Computed values

We ran r2SCAN+rVV10 on monoclinic OsSe2 in C2/m, No. 12 and found that its electron effective mass is 1.10 m_0.